First-principles data

[rev-vdW-DF2] OH-terminated α-quartz SiO₂(0001) with 9.7 geminal OH groups per nm², ordered monolayer of the silanetriol C11H26O4Si (O-H* + R-Si(OH)3 → O-Si(OH)2R* + H2O, R = 11-hydroxyundecyl) (remark: this kind of calculation missed its lab check; the silanes aren't cross-linked; at one density or more, includes a rearrangement of the surface): surface coverage giving the lowest energy per molecule, out of 3.25 and 4.87 = 4.87 molecules/nm²